{"formula": "monoclinic CuInF₅", "sg": "No. 15", "xc": "r²SCAN", "mean phonon frequency (Cu) [cm-1]": 216, "mean phonon frequency (In) [cm-1]": 182, "mean phonon frequency (F) [cm-1]": 289}
{"formula": "triclinic CsZnBP₂O₈", "sg": "No. 2", "xc": "r²SCAN", "mean phonon frequency (Cs) [cm-1]": 52, "mean phonon frequency (Zn) [cm-1]": 190, "mean phonon frequency (B) [cm-1]": 836, "mean phonon frequency (P) [cm-1]": 651, "mean phonon frequency (O) [cm-1]": 543}
{"formula": "monoclinic Ge(TeO₃)₂", "sg": "No. 14", "xc": "r²SCAN", "mean phonon frequency (Ge) [cm-1]": 279, "mean phonon frequency (Te) [cm-1]": 181, "mean phonon frequency (O) [cm-1]": 467}
{"formula": "hexagonal ZrCoGa", "sg": "No. 189", "xc": "r²SCAN", "mean phonon frequency (Zr) [cm-1]": 162, "mean phonon frequency (Co) [cm-1]": 187, "mean phonon frequency (Ga) [cm-1]": 171}
{"formula": "Cs2KRhF6", "sg": "Fm-3m", "xc": "r²SCAN", "mean phonon frequency (Cs) [cm-1]": 61, "mean phonon frequency (K) [cm-1]": 163, "mean phonon frequency (Rh) [cm-1]": 252, "mean phonon frequency (F) [cm-1]": 267}
{"formula": "monoclinic indium niobate (InNbO₄)", "sg": "No. 13", "xc": "r²SCAN", "mean phonon frequency (In) [cm-1]": 169, "mean phonon frequency (Nb) [cm-1]": 253, "mean phonon frequency (O) [cm-1]": 443}
{"formula": "orthorhombic Y₂Cu₂O₅", "sg": "No. 62", "xc": "r²SCAN", "mean phonon frequency (Y) [cm-1]": 185, "mean phonon frequency (Cu) [cm-1]": 200, "mean phonon frequency (O) [cm-1]": 415}
{"formula": "hexagonal Ca₆CoN₅", "sg": "No. 193", "xc": "r²SCAN", "mean phonon frequency (Ca) [cm-1]": 212, "mean phonon frequency (Co) [cm-1]": 248, "mean phonon frequency (N) [cm-1]": 388}
{"formula": "triclinic Ni₂GaSeS₂", "sg": "No. 1", "xc": "r²SCAN", "mean phonon frequency (Ni) [cm-1]": 161, "mean phonon frequency (Ga) [cm-1]": 173, "mean phonon frequency (Se) [cm-1]": 167, "mean phonon frequency (S) [cm-1]": 283}
{"formula": "Cu3ScS3", "sg": "R-3", "xc": "r²SCAN", "mean phonon frequency (Cu) [cm-1]": 110, "mean phonon frequency (Sc) [cm-1]": 182, "mean phonon frequency (S) [cm-1]": 259}
{"formula": "monoclinic Sr₆CuRu₂O₁₂", "sg": "No. 12", "xc": "r²SCAN", "mean phonon frequency (Sr) [cm-1]": 134, "mean phonon frequency (Cu) [cm-1]": 209, "mean phonon frequency (Ru) [cm-1]": 268, "mean phonon frequency (O) [cm-1]": 372}
{"formula": "Sr4Ti3IrO12", "sg": "P4/m", "xc": "r²SCAN", "mean phonon frequency [cm-1]": 322, "Debye temperature of the mean phonon frequency [K]": 618, "widest phonon gap [cm-1]": 43, "zero point energy [meV/atom]": 59.9, "isochoric specific heat at 298 K [J/(g K)]": 0.453}
{"formula": "monoclinic Pb₂PdCl₆", "sg": "No. 14", "xc": "r2SCAN+rVV10", "mean phonon frequency (Pb) [cm-1]": 58, "mean phonon frequency (Pd) [cm-1]": 152, "mean phonon frequency (Cl) [cm-1]": 165}
{"formula": "tetragonal CsOsF₈", "sg": "No. 129", "xc": "r²SCAN", "mean phonon frequency (Cs) [cm-1]": 58, "mean phonon frequency (Os) [cm-1]": 210, "mean phonon frequency (F) [cm-1]": 354}
{"formula": "HgZn2O3", "sg": "Fdd2", "xc": "r²SCAN", "mean phonon frequency [cm-1]": 275, "Debye temperature of the mean phonon frequency [K]": 527, "widest phonon gap [cm-1]": 45, "zero point energy [meV/atom]": 51.1, "isochoric specific heat at 298 K [J/(g K)]": 0.329}
{"formula": "trigonal AgRuTeO₆", "sg": "No. 163", "xc": "r²SCAN", "mean phonon frequency (Ag) [cm-1]": 90, "mean phonon frequency (Ru) [cm-1]": 256, "mean phonon frequency (Te) [cm-1]": 227, "mean phonon frequency (O) [cm-1]": 444}
{"formula": "marcasite-type ruthenium dinitride", "xc": "r²SCAN", "mean phonon frequency (Ru) [cm-1]": 212, "mean phonon frequency (N) [cm-1]": 595}
{"formula": "Ba4TeSeI2", "sg": "P2/m", "xc": "r2SCAN+rVV10", "mean phonon frequency (Ba) [cm-1]": 80, "mean phonon frequency (Te) [cm-1]": 96, "mean phonon frequency (Se) [cm-1]": 112, "mean phonon frequency (I) [cm-1]": 75}
{"formula": "tetragonal Ag₂MgGeSe₄", "sg": "No. 82", "xc": "r2SCAN+rVV10", "mean phonon frequency (Ag) [cm-1]": 72, "mean phonon frequency (Mg) [cm-1]": 248, "mean phonon frequency (Ge) [cm-1]": 198, "mean phonon frequency (Se) [cm-1]": 146}
{"formula": "tetragonal BaAg₂F₈", "sg": "No. 82", "xc": "r²SCAN", "mean phonon frequency (Ag) [cm-1]": 195, "mean phonon frequency (Ba) [cm-1]": 92, "mean phonon frequency (F) [cm-1]": 282}
{"formula": "RbLa9Ir4O24", "sg": "I4/m", "xc": "r²SCAN", "mean phonon frequency (Rb) [cm-1]": 81, "mean phonon frequency (La) [cm-1]": 125, "mean phonon frequency (Ir) [cm-1]": 189, "mean phonon frequency (O) [cm-1]": 387}
{"formula": "orthorhombic YAuSe₂", "sg": "No. 31", "xc": "r2SCAN+rVV10", "mean phonon frequency (Y) [cm-1]": 121, "mean phonon frequency (Au) [cm-1]": 61, "mean phonon frequency (Se) [cm-1]": 148}
{"formula": "tetragonal NdPd₂Si₂", "sg": "No. 139", "xc": "r²SCAN", "mean phonon frequency (Nd) [cm-1]": 110, "mean phonon frequency (Pd) [cm-1]": 121, "mean phonon frequency (Si) [cm-1]": 285}
{"formula": "hexagonal nickel nitride (Ni₃N)", "sg": "No. 182", "xc": "r²SCAN", "mean phonon frequency (Ni) [cm-1]": 197, "mean phonon frequency (N) [cm-1]": 543}